Calculated properties

Task: estimate the BEEF-vdW result for a (100)-oriented surface of MgCu2GeSe4 (space group I-42m, #121) (8.6 Å thick film).
Answer: theoretical minimum direct band gap 1.047 eV

Q: What does HSE06 give for a (100)-oriented surface of SrAl2Te4 (space group I422, #97) (4.1 Å thick film)?
A: The theoretical minimum direct band gap is 3.025 eV.

Task: estimate the HSE06+D3 result for Sb6S3Se2Te4 (space group Cm).
Answer: theoretical minimum direct band gap 0.652 eV

Task: estimate the r2SCAN+rVV10 result for a two-dimensional (2D) nanosheet of TeP2O6F2 (space group P-3, #147) (1-layer slab).
Answer: theoretical minimum direct band gap 4.539 eV

Task: estimate the TM result for a two-dimensional (2D) nanosheet of BiTe2 (space group C2/m, #12) (1-layer slab).
Answer: theoretical minimum direct band gap 1.175 eV

Task: estimate the r2SCAN+rVV10 result for a (110)-oriented surface of Cd2SnO4 (space group C2/m, #12) (12.5 Å thick film).
Answer: theoretical minimum direct band gap 1.289 eV

Task: estimate the HISS+SOC result for a (10-10)-oriented surface of LiSbF6 (space group R-3, #148) (4.5 Å thick film).
Answer: theoretical minimum direct band gap 2.736 eV

Task: estimate the HSE06 result for TiSi2-type RuAl2.
Answer: theoretical minimum direct band gap 1.720 eV